DFT results

When orthorhombic Cd₂SnO₄ (-1.2% biaxial strain in the (100) plane) is calculated with MACE-MPA-0 (machine-learned potential) (remark: without LO-TO splitting), the highest Γ-point phonon frequency is 576 cm-1.